Computed values

We ran HSE06 + spin-orbit coupling on conduction electrons in AsSe2 (C2/m) and found that its Seebeck coefficient at 600 K (doping 1e+18 per cm³) is -611 μV/K, its Seebeck coefficient at 600 K (doping 1e+19 per cm³) is -414 μV/K, its Seebeck coefficient at 600 K (doping 1e+20 per cm³) is -223 μV/K and its Seebeck coefficient at 600 K (doping 1e+21 per cm³) is -72 μV/K.
We ran r2SCAN + spin-orbit coupling on holes in Sc2(SeO3)3 (P63/m) (remark: The holes are so heavy that they may hop rather than move in bands, which the calculation assumes) and found that its Seebeck coefficient at 600 K (doping 1e+18 per cm³) is 803 μV/K, its Seebeck coefficient at 600 K (doping 1e+19 per cm³) is 605 μV/K, its Seebeck coefficient at 600 K (doping 1e+20 per cm³) is 406 μV/K and its Seebeck coefficient at 600 K (doping 1e+21 per cm³) is 204 μV/K.
When holes in Bi2Si2O7 (C2/m) is calculated with r2SCAN + spin-orbit coupling, the Seebeck coefficient at 600 K (doping 1e+18 per cm³) is 653 μV/K, the Seebeck coefficient at 600 K (doping 1e+19 per cm³) is 455 μV/K, the Seebeck coefficient at 600 K (doping 1e+20 per cm³) is 261 μV/K and the Seebeck coefficient at 600 K (doping 1e+21 per cm³) is 94 μV/K.
We ran HSE06 + spin-orbit coupling on valence-band holes in Hg3TeSe2 (Cc) and found that its Seebeck coefficient at 600 K (doping 1e+18 per cm³) is -52 μV/K, its Seebeck coefficient at 600 K (doping 1e+19 per cm³) is 44 μV/K, its Seebeck coefficient at 600 K (doping 1e+20 per cm³) is 162 μV/K and its Seebeck coefficient at 600 K (doping 1e+21 per cm³) is 55 μV/K.
When valence-band holes in Hg2MgS3 (Imm2) is calculated with r2SCAN + spin-orbit coupling (remark: The undoped crystal's own electrons and holes change the coefficient by 10 μV/K or more up to 10¹⁸ per cm³ at 900 K, and the second set's often at heavier doping and lower temperature too. Those values hang on the gap, and on giving electrons and holes the same relaxation time. r2SCAN usually makes a gap too narrow. HSE06 gives these bands a gap of 1.53 eV), the Seebeck coefficient at 600 K (doping 1e+18 per cm³) is 655 μV/K, the Seebeck coefficient at 600 K (doping 1e+19 per cm³) is 458 μV/K, the Seebeck coefficient at 600 K (doping 1e+20 per cm³) is 270 μV/K and the Seebeck coefficient at 600 K (doping 1e+21 per cm³) is 119 μV/K.
We ran hybrid DFT (HSE06) on conduction electrons in SmRbS2 (R-3m) and found that its Seebeck coefficient at 600 K (doping 1e+18 per cm³) is -621 μV/K, its Seebeck coefficient at 600 K (doping 1e+19 per cm³) is -423 μV/K, its Seebeck coefficient at 600 K (doping 1e+20 per cm³) is -231 μV/K and its Seebeck coefficient at 600 K (doping 1e+21 per cm³) is -80 μV/K.
We ran r2SCAN + spin-orbit coupling on conduction electrons in InCa3As2N (Immm) (remark: The undoped crystal's own electrons and holes change the coefficient by 10 μV/K or more up to 10¹⁸ per cm³ at 300 K, up to 10¹⁹ at 600 K and up to 10²⁰ at 900 K, and the second set's often at heavier doping and lower temperature too. Those values hang on the gap, and on giving electrons and holes the same relaxation time. r2SCAN usually makes a gap too narrow. HSE06 gives these bands a gap of 0.02 eV) and found that its Seebeck coefficient at 600 K (doping 1e+18 per cm³) is -98 μV/K, its Seebeck coefficient at 600 K (doping 1e+19 per cm³) is -124 μV/K and its Seebeck coefficient at 600 K (doping 1e+20 per cm³) is -114 μV/K.
When electrons in cubic Ba2BiTaO6 (Fm-3m) is calculated with r2SCAN + spin-orbit coupling, the Seebeck coefficient at 600 K (doping 1e+18 per cm³) is -643 μV/K, the Seebeck coefficient at 600 K (doping 1e+19 per cm³) is -446 μV/K, the Seebeck coefficient at 600 K (doping 1e+20 per cm³) is -254 μV/K and the Seebeck coefficient at 600 K (doping 1e+21 per cm³) is -103 μV/K.
We ran HSE06 + spin-orbit coupling on conduction electrons in TlC3H2S (P-1) and found that its Seebeck coefficient at 600 K (doping 1e+18 per cm³) is -606 μV/K, its Seebeck coefficient at 600 K (doping 1e+19 per cm³) is -410 μV/K, its Seebeck coefficient at 600 K (doping 1e+20 per cm³) is -234 μV/K and its Seebeck coefficient at 600 K (doping 1e+21 per cm³) is -97 μV/K.
When conduction electrons in ZnBa2O3 (C2/c) is calculated with HSE06 + spin-orbit coupling, the Seebeck coefficient at 600 K (doping 1e+18 per cm³) is -460 μV/K, the Seebeck coefficient at 600 K (doping 1e+19 per cm³) is -267 μV/K, the Seebeck coefficient at 600 K (doping 1e+20 per cm³) is -113 μV/K and the Seebeck coefficient at 600 K (doping 1e+21 per cm³) is -64 μV/K.
We ran HSE06 + spin-orbit coupling on conduction electrons in tetragonal InTe and found that its Seebeck coefficient at 600 K (doping 1e+18 per cm³) is -84 μV/K, its Seebeck coefficient at 600 K (doping 1e+19 per cm³) is -205 μV/K, its Seebeck coefficient at 600 K (doping 1e+20 per cm³) is -176 μV/K and its Seebeck coefficient at 600 K (doping 1e+21 per cm³) is -68 μV/K.
When valence-band holes in Cd5Te4S (R3m) is calculated with r2SCAN + spin-orbit coupling (remark: The undoped crystal's own electrons and holes change the coefficient by 10 μV/K or more up to 10¹⁸ per cm³ at 600 K and up to 10¹⁹ at 900 K, and the second set's often at heavier doping and lower temperature too. Those values hang on the gap, and on giving electrons and holes the same relaxation time. r2SCAN usually makes a gap too narrow. HSE06 gives these bands a gap of 0.84 eV), the Seebeck coefficient at 600 K (doping 1e+18 per cm³) is 437 μV/K, the Seebeck coefficient at 600 K (doping 1e+19 per cm³) is 268 μV/K, the Seebeck coefficient at 600 K (doping 1e+20 per cm³) is 122 μV/K and the Seebeck coefficient at 600 K (doping 1e+21 per cm³) is 64 μV/K.
We ran r2SCAN + spin-orbit coupling on conduction electrons in K3NO4 (Pnma) and found that its Seebeck coefficient at 600 K (doping 1e+18 per cm³) is -513 μV/K, its Seebeck coefficient at 600 K (doping 1e+19 per cm³) is -317 μV/K and its Seebeck coefficient at 600 K (doping 1e+20 per cm³) is -139 μV/K.
We ran HSE06 + spin-orbit coupling on valence-band holes in AlCaSiN3 (P2_1) and found that its Seebeck coefficient at 600 K (doping 1e+18 per cm³) is 726 μV/K, its Seebeck coefficient at 600 K (doping 1e+19 per cm³) is 528 μV/K, its Seebeck coefficient at 600 K (doping 1e+20 per cm³) is 331 μV/K and its Seebeck coefficient at 600 K (doping 1e+21 per cm³) is 146 μV/K.
When valence-band holes in stannite-type GaZn2CuS4 is calculated with HSE06 + spin-orbit coupling, the Seebeck coefficient at 600 K (doping 1e+18 per cm³) is 695 μV/K, the Seebeck coefficient at 600 K (doping 1e+19 per cm³) is 497 μV/K, the Seebeck coefficient at 600 K (doping 1e+20 per cm³) is 305 μV/K and the Seebeck coefficient at 600 K (doping 1e+21 per cm³) is 137 μV/K.
When valence-band holes in Zn2Ba3As4 (C2/m) is calculated with r2SCAN + spin-orbit coupling (remark: The undoped crystal's own electrons and holes change the coefficient by 10 μV/K or more up to 10²⁰ per cm³ at 300 K, up to 10²⁰ at 600 K and up to 10²⁰ at 900 K, and the second set's often at heavier doping and lower temperature too. Those values, of which some even have their sign reversed, hang on the overlap, and on giving electrons and holes the same relaxation time. r2SCAN can close a real gap. HSE06 gives these bands no gap), the Seebeck coefficient at 600 K (doping 1e+18 per cm³) is -11 μV/K, the Seebeck coefficient at 600 K (doping 1e+19 per cm³) is -9 μV/K, the Seebeck coefficient at 600 K (doping 1e+20 per cm³) is 10 μV/K and the Seebeck coefficient at 600 K (doping 1e+21 per cm³) is 22 μV/K.
When conduction electrons in Al4CdAs4S (R3m) is calculated with r2SCAN + spin-orbit coupling, the Seebeck coefficient at 600 K (doping 1e+18 per cm³) is -571 μV/K, the Seebeck coefficient at 600 K (doping 1e+19 per cm³) is -374 μV/K, the Seebeck coefficient at 600 K (doping 1e+20 per cm³) is -187 μV/K and the Seebeck coefficient at 600 K (doping 1e+21 per cm³) is -51 μV/K.
We ran HSE06 + spin-orbit coupling on valence-band holes in GeSb2Te4 (Pbam) and found that its Seebeck coefficient at 600 K (doping 1e+18 per cm³) is 62 μV/K, its Seebeck coefficient at 600 K (doping 1e+19 per cm³) is 373 μV/K, its Seebeck coefficient at 600 K (doping 1e+20 per cm³) is 230 μV/K and its Seebeck coefficient at 600 K (doping 1e+21 per cm³) is 72 μV/K.
We ran HSE06 + spin-orbit coupling on valence-band holes in ScCuSeS (C2/m) and found that its Seebeck coefficient at 600 K (doping 1e+18 per cm³) is 522 μV/K, its Seebeck coefficient at 600 K (doping 1e+19 per cm³) is 329 μV/K, its Seebeck coefficient at 600 K (doping 1e+20 per cm³) is 174 μV/K and its Seebeck coefficient at 600 K (doping 1e+21 per cm³) is 96 μV/K.
When holes in ZnIn4P4S (R3m) is calculated with r2SCAN + spin-orbit coupling (remark: The undoped crystal's own electrons and holes change the coefficient by 10 μV/K or more up to 10¹⁸ per cm³ at 900 K, and the second set's often at heavier doping and lower temperature too. Those values hang on the gap, and on giving electrons and holes the same relaxation time. r2SCAN usually makes a gap too narrow. HSE06 gives these bands a gap of 1.36 eV), the Seebeck coefficient at 600 K (doping 1e+18 per cm³) is 576 μV/K, the Seebeck coefficient at 600 K (doping 1e+19 per cm³) is 380 μV/K, the Seebeck coefficient at 600 K (doping 1e+20 per cm³) is 192 μV/K and the Seebeck coefficient at 600 K (doping 1e+21 per cm³) is 52 μV/K.
When valence-band holes in Ta2SrO6 (P-31m) is calculated with HSE06 + spin-orbit coupling, the Seebeck coefficient at 600 K (doping 1e+18 per cm³) is 813 μV/K, the Seebeck coefficient at 600 K (doping 1e+19 per cm³) is 614 μV/K, the Seebeck coefficient at 600 K (doping 1e+20 per cm³) is 416 μV/K and the Seebeck coefficient at 600 K (doping 1e+21 per cm³) is 220 μV/K.
We ran HSE06 + spin-orbit coupling on valence-band holes in GaBiCaB2O7 (Cmm2) and found that its Seebeck coefficient at 600 K (doping 1e+18 per cm³) is 750 μV/K, its Seebeck coefficient at 600 K (doping 1e+19 per cm³) is 551 μV/K, its Seebeck coefficient at 600 K (doping 1e+20 per cm³) is 354 μV/K and its Seebeck coefficient at 600 K (doping 1e+21 per cm³) is 168 μV/K.
We ran r2SCAN + spin-orbit coupling on holes in Cs2H6TeO6Cl2 (P21/c) (remark: The holes are so heavy that they may hop rather than move in bands, which the calculation assumes) and found that its Seebeck coefficient at 600 K (doping 1e+18 per cm³) is 812 μV/K, its Seebeck coefficient at 600 K (doping 1e+19 per cm³) is 614 μV/K, its Seebeck coefficient at 600 K (doping 1e+20 per cm³) is 415 μV/K and its Seebeck coefficient at 600 K (doping 1e+21 per cm³) is 215 μV/K.
We ran HSE06 + spin-orbit coupling on conduction electrons in LaSb3O9 (Cmcm) and found that its Seebeck coefficient at 600 K (doping 1e+18 per cm³) is -454 μV/K, its Seebeck coefficient at 600 K (doping 1e+19 per cm³) is -260 μV/K and its Seebeck coefficient at 600 K (doping 1e+20 per cm³) is -99 μV/K.
When valence-band holes in SnCu2SeS2 (Cmc2_1) is calculated with r2SCAN + spin-orbit coupling (remark: The undoped crystal's own electrons and holes change the coefficient by 10 μV/K or more up to 10¹⁹ per cm³ at 300 K, up to 10²⁰ at 600 K and up to 10²⁰ at 900 K, and the second set's often at heavier doping and lower temperature too. Those values, of which some even have their sign reversed, hang on the gap, and on giving electrons and holes the same relaxation time. r2SCAN usually makes a gap too narrow. HSE06 gives these bands a gap of 0.60 eV), the Seebeck coefficient at 600 K (doping 1e+18 per cm³) is -53 μV/K, the Seebeck coefficient at 600 K (doping 1e+19 per cm³) is -11 μV/K, the Seebeck coefficient at 600 K (doping 1e+20 per cm³) is 202 μV/K and the Seebeck coefficient at 600 K (doping 1e+21 per cm³) is 120 μV/K.
We ran HSE06 + spin-orbit coupling on valence-band holes in AlAs and found that its Seebeck coefficient at 600 K (doping 1e+18 per cm³) is 606 μV/K, its Seebeck coefficient at 600 K (doping 1e+19 per cm³) is 409 μV/K, its Seebeck coefficient at 600 K (doping 1e+20 per cm³) is 225 μV/K and its Seebeck coefficient at 600 K (doping 1e+21 per cm³) is 94 μV/K.
When conduction electrons in double half-Heusler InNi2Ti2Sb is calculated with r2SCAN + spin-orbit coupling (remark: The undoped crystal's own electrons and holes change the coefficient by 10 μV/K or more up to 10¹⁹ per cm³ at 600 K and up to 10²⁰ at 900 K, and the second set's often at heavier doping and lower temperature too. Those values hang on the gap, and on giving electrons and holes the same relaxation time. HSE06 gives these bands a gap of 0.60 eV), the Seebeck coefficient at 600 K (doping 1e+18 per cm³) is -233 μV/K, the Seebeck coefficient at 600 K (doping 1e+19 per cm³) is -444 μV/K, the Seebeck coefficient at 600 K (doping 1e+20 per cm³) is -294 μV/K and the Seebeck coefficient at 600 K (doping 1e+21 per cm³) is -118 μV/K.
When valence-band holes in half-Heusler PtYSb is calculated with HSE06 + spin-orbit coupling, the Seebeck coefficient at 600 K (doping 1e+18 per cm³) is 439 μV/K, the Seebeck coefficient at 600 K (doping 1e+19 per cm³) is 254 μV/K and the Seebeck coefficient at 600 K (doping 1e+20 per cm³) is 100 μV/K.
We ran HSE06 + spin-orbit coupling on conduction electrons in PbZnBa (P6_3/mmc) and found that its Seebeck coefficient at 600 K (doping 1e+18 per cm³) is -39 μV/K, its Seebeck coefficient at 600 K (doping 1e+19 per cm³) is -40 μV/K, its Seebeck coefficient at 600 K (doping 1e+20 per cm³) is -49 μV/K and its Seebeck coefficient at 600 K (doping 1e+21 per cm³) is -76 μV/K.
When conduction electrons in Cu2RbBr3 (Cmcm) is calculated with r2SCAN + spin-orbit coupling, the Seebeck coefficient at 600 K (doping 1e+18 per cm³) is -442 μV/K, the Seebeck coefficient at 600 K (doping 1e+19 per cm³) is -249 μV/K and the Seebeck coefficient at 600 K (doping 1e+20 per cm³) is -91 μV/K.
We ran HSE06 + spin-orbit coupling on electrons in ZnAl2Se2S2 (C2) and found that its Seebeck coefficient at 600 K (doping 1e+18 per cm³) is -443 μV/K, its Seebeck coefficient at 600 K (doping 1e+19 per cm³) is -253 μV/K and its Seebeck coefficient at 600 K (doping 1e+20 per cm³) is -121 μV/K.
We ran HSE06 + spin-orbit coupling on electrons in Rb3Cd2Cl7 (I4/mmm) and found that its Seebeck coefficient at 600 K (doping 1e+18 per cm³) is -498 μV/K, its Seebeck coefficient at 600 K (doping 1e+19 per cm³) is -302 μV/K and its Seebeck coefficient at 600 K (doping 1e+20 per cm³) is -121 μV/K.